First-principles data

Hg6CdBeSe8 (P-42m, no. 111), neutral vacancy on the selenium sublattice (V_Se) (next to 1 Be), 32-atom cell | HSE06 | theoretical widest gap in the density of states around E_F 1.202 eV | theoretical highest occupied to lowest unoccupied eigenvalue gap 1.202 eV
RhAsSe (P2_13, no. 198) | HSE06 | G_H 97.98 GPa | Hill-averaged Young's modulus 241.6 GPa | C11 323.0 GPa | C12 64.66 GPa | C44 81.33 GPa | Voigt-Reuss-Hill Poisson ratio ν_VRH 0.233
In3CuAgAu (C2/m, no. 12) | HSE06 (remark: doubtful: it includes the strain energy of another functional's geometry) | E_f -0.04 eV per atom
ZrAuAgK2Te4 (C222, no. 21) | SevenNet-l3i5 (machine-learned potential) | average volume per atom 35.3 Å^3/atom